First-principles data

- Be+Zr co-substituted AlN in the zinc blende structure (cation site fractions: Be 12.5%, Zr 12.5%), stress-free, one quasi-random Al36Be6Zr6N48 cell: r2SCAN+rVV10 effective coordination number (ECN) of Al 4.0, average bond length l_av of Al 1.895 Å, effective coordination number (ECN) of Zr 4.0, average bond length l_av of Zr 2.048 Å, effective coordination number (ECN) of Be 3.8, average bond length l_av of Be 1.831 Å
- layered hexagonal (held flat) AlN with In on 8.33% of the cation sites and Y on 8.33% of the cation sites, stress-free, one quasi-random Al40In4Y4N48 cell: r2SCAN+rVV10 effective coordination number (ECN) of Al 4.3, average bond length l_av of Al 1.957 Å, effective coordination number (ECN) of In 4.9, average bond length l_av of In 2.153 Å, effective coordination number (ECN) of Y 4.8, average bond length l_av of Y 2.210 Å
- Al:Hf0.25Zr0.75O2 in the antipolar Pbca phase, 6.25 cation% Al, with compensating V_O on 1.56% of O sites, stress-free, one quasi-random Zr23Hf7Al2O63 cell: r2SCAN+rVV10 effective coordination number (ECN) of Al 4.8, average bond length l_av of Al 1.907 Å, effective coordination number (ECN) of Zr 6.7, average bond length l_av of Zr 2.143 Å, effective coordination number (ECN) of Hf 6.8, average bond length l_av of Hf 2.131 Å
- t-ZrO2:Al (P42/nmc) with 12.5% Al on the cation sublattice and 3.12% charge-compensating V_O on the O sublattice, clamped to the polar phase's (001) plane at -2% biaxial strain, in its own lowest orientation, one quasi-random Zr28Al4O62 cell: r2SCAN+rVV10 (remark: the tetragonal cell is distorted, and is tetragonal only on average) effective coordination number (ECN) of Al 4.3, average bond length l_av of Al 1.830 Å, effective coordination number (ECN) of Zr 6.6, average bond length l_av of Zr 2.134 Å, effective coordination number (ECN) of O 3.1, average bond length l_av of O 2.082 Å
- AlN:Li,P (8.33 and 8.33 cat%, respectively), layered hexagonal structure with the layers fixed flat, stress-free, one quasi-random Al40Li4P4N48 cell: r2SCAN+rVV10 effective coordination number (ECN) of Al 4.5, average bond length l_av of Al 1.931 Å, effective coordination number (ECN) of Li 4.7, average bond length l_av of Li 2.045 Å, effective coordination number (ECN) of P 4.4, average bond length l_av of P 1.743 Å
- AlN:Ca,Ti (16.7 and 16.7 cat%, respectively), layered hexagonal structure with the layers fixed flat, clamped to the wurtzite phase's (0001) plane at 0% biaxial strain, one quasi-random Al32Ca8Ti8N48 cell: r2SCAN+rVV10 effective coordination number (ECN) of Al 3.5, average bond length l_av of Al 1.852 Å, effective coordination number (ECN) of Ca 4.6, average bond length l_av of Ca 2.191 Å, effective coordination number (ECN) of Ti 3.8, average bond length l_av of Ti 1.909 Å
- antipolar o-ZrO2 (Pbca) doped with 3.12 cat.% Al and with H on 1.56% of the anion sites, stress-free, one quasi-random Zr31AlO63H cell: r2SCAN+rVV10 effective coordination number (ECN) of Al 5.8, average bond length l_av of Al 1.976 Å, effective coordination number (ECN) of Zr 6.8, average bond length l_av of Zr 2.146 Å, effective coordination number (ECN) of H 3.0, average bond length l_av of H 2.120 Å
- Al/Mo co-substituted HfO2 (monoclinic, P21/c) with cation fractions of 6.25% and 3.12%, respectively, stress-free, one quasi-random Hf29Al2MoO64 cell: r2SCAN+rVV10 effective coordination number (ECN) of Al 5.2, average bond length l_av of Al 1.937 Å, effective coordination number (ECN) of Hf 6.6, average bond length l_av of Hf 2.118 Å, effective coordination number (ECN) of Mo 5.7, average bond length l_av of Mo 1.935 Å
- rock salt AlN with Mg on 8.33% of the cation sites and V on 4.17% of the cation sites, stress-free, one quasi-random Al42Mg4V2N48 cell: r2SCAN+rVV10 effective coordination number (ECN) of Al 5.9, average bond length l_av of Al 2.022 Å, effective coordination number (ECN) of V 5.4, average bond length l_av of V 1.961 Å, effective coordination number (ECN) of Mg 6.0, average bond length l_av of Mg 2.106 Å
- cation-anion co-doped bulk AlN in the graphite-like hexagonal phase (sheets held planar, Hf replacing 2.08% of cations and C replacing 2.08% of anions), stress-free, one quasi-random Al47HfCN47 cell: r2SCAN+rVV10 effective coordination number (ECN) of Al 4.7, average bond length l_av of Al 1.948 Å, effective coordination number (ECN) of Hf 4.9, average bond length l_av of Hf 2.085 Å, effective coordination number (ECN) of N 4.7, average bond length l_av of N 1.950 Å
- Al0.75Sc0.25N in the zinc blende structure with hafnium occupying 4.17% of the cation sites and carbon 4.17% of the anion sites, stress-free, one quasi-random Al34Sc12Hf2C2N46 cell: r2SCAN+rVV10 effective coordination number (ECN) of Al 4.0, average bond length l_av of Al 1.916 Å, effective coordination number (ECN) of Sc 4.0, average bond length l_av of Sc 2.071 Å, effective coordination number (ECN) of Hf 4.0, average bond length l_av of Hf 2.053 Å